Calculated properties

C13H22B2N2Zn (space group P-1, No. 2) by r2SCAN+rVV10 → C45 -0.2 GPa, C46 0.1 GPa, C56 0.5 GPa